Crystal & Space group & Case & Theory & Result \\
\hline
titanium nitride (TiN) & - & (110) slab, slab thickness = 5.9 Å & GGA-PBEsol & mean distance to the nearest neighbour 2.002 Å; distance between the film's outermost nuclei 4.404 Å; shortest distance between two atoms 1.966 Å \\
(100)-oriented ScInN$_{2}$ surface & C2/m & slab thickness = 13.6 Å & LDA & mean distance to the nearest neighbour 2.216 Å; distance between the film's outermost nuclei 11.38 Å; shortest distance between two atoms 2.121 Å \\
tetragonal zircon BiVO4 & I41/amd & (110) surface, 10.3 Å film & r²SCAN & mean distance to the nearest neighbour 1.806 Å; distance between the film's outermost nuclei 9.633 Å; shortest distance between two atoms 1.661 Å \\
(001)-oriented Co$_{2}$Pd surface & Immm & slab thickness = 7.9 Å & GGA-PBEsol & mean distance to the nearest neighbour 2.457 Å; distance between the film's outermost nuclei 6.283 Å; shortest distance between two atoms 2.454 Å \\
BiSb$_{3}$Te$_{4}$Se$_{2}$ & - & nanosheet & GGA-PBEsol & mean distance to the nearest neighbour 2.870 Å; height between the outermost atoms 7.535 Å; lattice constant a 4.189 Å; lattice constant b 7.251 Å; mean distance from Te to its 3 nearest neighbours 3.063 Å; mean distance from Se to its 3 nearest neighbours 2.815 Å \\
trigonal Pb3SSeTe & P3m1 & (11-20) surface, 8.7 Å slab & GGA-PBEsol & mean distance to the nearest neighbour 2.822 Å; distance between the film's outermost nuclei 6.934 Å; shortest distance between two atoms 2.729 Å \\
Ca2SnGe & - & (010) film, about 9 Å thick (on the ordered crystal's own axes), with Li for the outermost Ca & GGA-PBEsol & mean distance to the nearest neighbour 2.801 Å; height between the outermost atoms 6.821 Å; distance from a replaced site to the nearest atom of the rest of the film 2.743 Å \\
NiTi$_{2}$ & - & thin film exposing the (111) face, ~10 Å thick, outermost Ti replaced by Ta & GGA-PBE & mean distance to the nearest neighbour 2.506 Å; height between the outermost atoms 8.273 Å; distance from a replaced site to the nearest atom of the rest of the film 2.479 Å \\
(11$\bar{2}$0)-oriented TaNbC surface & P3m1 & slab thickness = 6.2 Å & GGA-PBEsol & mean distance to the nearest neighbour 2.101 Å; distance between the film's outermost nuclei 4.533 Å; shortest distance between two atoms 2.068 Å \\
lead telluride (PbTe) & - & thin film exposing the (001) face, ~10 Å thick, outermost Pb replaced by Sn & GGA-PBEsol & mean distance to the nearest neighbour 3.086 Å; height between the outermost atoms 6.321 Å; distance from a replaced site to the nearest atom of the rest of the film 3.011 Å \\
TaW & - & (100) film, about 10 Å thick, with Ti for the outermost Ta & GGA-PBEsol & mean distance to the nearest neighbour 2.690 Å; height between the outermost atoms 7.867 Å; distance from a replaced site to the nearest atom of the rest of the film 2.709 Å \\
(11$\bar{2}$0)-oriented PdNi surface & P$\bar{6}$m2 & slab thickness = 8.1 Å & GGA-PBE & mean distance to the nearest neighbour 2.474 Å; distance between the film's outermost nuclei 6.933 Å; shortest distance between two atoms 2.381 Å \\
NiZn & - & thin film exposing the (110) face, ~12 Å thick, outermost Zn replaced by Li & GGA-PBE & mean distance to the nearest neighbour 2.477 Å; height between the outermost atoms 10.20 Å; distance from a replaced site to the nearest atom of the rest of the film 2.586 Å \\
hafnium oxide (HfO$_{2}$) & Pbca & (001) slab, slab thickness = 5.1 Å & GGA-PBE & mean distance to the nearest neighbour 2.020 Å; distance between the film's outermost nuclei 4.263 Å; shortest distance between two atoms 1.956 Å \\
(11$\bar{2}$0)-oriented InAlPSb surface & P3m1 & slab thickness = 8.6 Å & GGA-PBE & mean distance to the nearest neighbour 2.483 Å; distance between the film's outermost nuclei 7.264 Å; shortest distance between two atoms 2.317 Å \\
Li2Mg & Cmcm & (100) surface, 9.8 Å film & GGA-PBE & mean distance to the nearest neighbour 2.860 Å; distance between the film's outermost nuclei 7.364 Å; shortest distance between two atoms 2.794 Å \\
(100)-oriented Ti$_{4}$CN surface & I$\bar{4}$m2 & slab thickness = 8.3 Å & GGA-PBEsol & mean distance to the nearest neighbour 2.035 Å; distance between the film's outermost nuclei 6.475 Å; shortest distance between two atoms 1.994 Å \\
Nb3VC2N2 & P-6m2 & (11-20) surface, 5.4 Å film & GGA-PBE & mean distance to the nearest neighbour 2.047 Å; distance between the film's outermost nuclei 4.043 Å; shortest distance between two atoms 2.028 Å \\
(110)-oriented HfZrN$_{2}$ surface & P4/mmm & slab thickness = 9.0 Å & GGA-PBEsol & mean distance to the nearest neighbour 2.197 Å; distance between the film's outermost nuclei 6.944 Å; shortest distance between two atoms 2.118 Å \\
(001)-oriented InTaS$_{2}$Se$_{2}$ surface & P2$_{1}$/c & slab thickness = 9.5 Å & GGA-PBEsol & mean distance to the nearest neighbour 2.437 Å; distance between the film's outermost nuclei 9.704 Å; shortest distance between two atoms 2.230 Å \\
TaSi2 & I4/mmm & (001) surface, 12.2 Å film & GGA-PBEsol & mean distance to the nearest neighbour 2.575 Å; distance between the film's outermost nuclei 10.38 Å; shortest distance between two atoms 2.523 Å \\
copper diselenide (CuSe$_{2}$) & Pa$\bar{3}$ & (001) slab, slab thickness = 9.1 Å & GGA-PBEsol & mean distance to the nearest neighbour 2.404 Å; distance between the film's outermost nuclei 7.513 Å; shortest distance between two atoms 2.368 Å \\
(11$\bar{2}$0)-oriented PbSnTe$_{2}$ surface & R$\bar{3}$m & slab thickness = 4.5 Å & LDA & mean distance to the nearest neighbour 2.937 Å; distance between the film's outermost nuclei 2.257 Å; shortest distance between two atoms 2.915 Å \\
TiSSe & P3m1 & nanosheet, 2-layer-thick film & PBE+D3(BJ) & mean distance to the nearest neighbour 2.452 Å; height between the outermost atoms 8.769 Å; mean spacing of the layers 5.779 Å \\
(110)-oriented YScN$_{2}$ surface & P4/mmm & slab thickness = 7.1 Å & GGA-PBE & mean distance to the nearest neighbour 2.273 Å; distance between the film's outermost nuclei 4.783 Å; shortest distance between two atoms 2.182 Å \\
SnCuO$_{2}$ & P4mm & nanosheet, 3-layer-thick film & PBE+D3(BJ) & mean distance to the nearest neighbour 2.030 Å; height between the outermost atoms 9.930 Å; mean spacing of the layers 4.202 Å \\
(001)-oriented scheelite zirconium germanate surface & - & slab thickness = 8.0 Å & GGA-PBE & mean distance to the nearest neighbour 1.858 Å; distance between the film's outermost nuclei 7.143 Å; shortest distance between two atoms 1.807 Å \\
3R-molybdenum diselenide & R3m & nanosheet, 2-layer-thick film & PBE+D3(BJ) & mean distance to the nearest neighbour 2.527 Å; height between the outermost atoms 9.704 Å; mean spacing of the layers 6.355 Å \\
InGaSSe & Cm & nanosheet, layer number N = 1 & PBE+D3(BJ) & mean distance to the nearest neighbour 2.456 Å; height between the outermost atoms 5.067 Å; lattice constant a 3.797 Å; lattice constant b 6.604 Å \\
(110)-oriented rock-salt hafnium nitride surface & Fm$\bar{3}$m & slab thickness = 7.9 Å & GGA-PBEsol & mean distance to the nearest neighbour 2.159 Å; distance between the film's outermost nuclei 6.181 Å; shortest distance between two atoms 2.126 Å \\
hafnium ditelluride (HfTe$_{2}$) & P$\bar{3}$m1 & nanosheet, 2-layer-thick film & PBE+D3(BJ) & mean distance to the nearest neighbour 2.874 Å; height between the outermost atoms 10.21 Å; mean spacing of the layers 6.619 Å \\
rubidium trisulfide (Rb$_{2}$S$_{3}$) & Cmc2$_{1}$ & (100) slab, slab thickness = 11.0 Å & GGA-PBEsol & mean distance to the nearest neighbour 2.545 Å; distance between the film's outermost nuclei 10.53 Å; shortest distance between two atoms 2.064 Å \\